Computed values

Crystal & Case & Theory & Remark & Result \\
\hline
film of NbC on InP(110) & - & DFT (r2SCAN) & - & interface energy 0.57 J/m² \\
Fm-3m TiN(100) on I41/amd ZrSiO4(110) & - & r2SCAN+rVV10 & - & shortest distance across 2.14 Å; interface dipole -1.16 eV \\
NbB2(10-11) [P6/mmm]/CdZnTe2(100) [P-4m2] [zincblende (110)] interface & - & r2SCAN+rVV10 & this method failed a lab check: work of separation & work of separation 0.98 J/m² \\
ZrTe2/ML PdSe2 junction & - & r2SCAN+rVV10 & - & unrelaxed work of separation 0.265 J/m²; spacing 3.268 Å; work function of the contact 5.019 eV; change of vacuum level on adding the sheet 0.009 eV \\
a-MgO0.73N0.18 on top of ML WSe2 & - & DFT (r2SCAN) & a learned potential made the glass; this method failed its lab check & insulator density 2.819 g/cm³; insulator's optical permittivity 3.378 \\
crystalline HfTa on an a-ZrO2 substrate, with 2 interfacial O atoms per nm² & - & r2SCAN with HSE06 band edges & a learned potential made the glass; doubtful & hole barrier 4.191 eV \\
CoB(001) [Pnma]/SiO2(001) [P4_12_12] interface & - & r2SCAN+rVV10 with HSE06 band edges & this method failed a lab check: a barrier's change between two metals on one substrate & electron barrier 3.83 eV; hole barrier 3.73 eV \\
Pnma Sr2Si(001) on Fm-3m GeTe(100) & - & r2SCAN+rVV10 with HSE06 band edges & - & valence offset (film less substrate) -0.17 eV; conduction offset (film less substrate) 0.34 eV \\
AgLaOS(001) [P4/nmm]/YN(100) [Fm-3m] heterojunction & - & r2SCAN+rVV10 with HSE06 band edges & - & valence offset (film less substrate) -0.58 eV; conduction offset (film less substrate) 0.75 eV \\
Cs2S3(010) [Cmc2_1]/ZnS(110) [F-43m] heterojunction & - & r2SCAN+rVV10 with HSE06 band edges & - & valence offset (film less substrate) 2.66 eV; conduction offset (film less substrate) 1.67 eV \\
Ir3Sn on an a-ZrO2 substrate & - & DFT (r2SCAN) & a learned potential made the glass & work function of the parted electrode 4.560 eV; unrelaxed work of separation 0.774 J/m² \\
Al_Si substitutional defect at the Si(111)-SiO2 interface, abrupt-interface model & 1.95×10¹⁴ per cm² & DFT (r2SCAN) & a nearly equal site gives another shift; includes band bending; a lone dopant may differ; an idealized interface; this method failed its lab check & potential step from the dopant (rise of SiO2's bands against Si's) 1.75 eV \\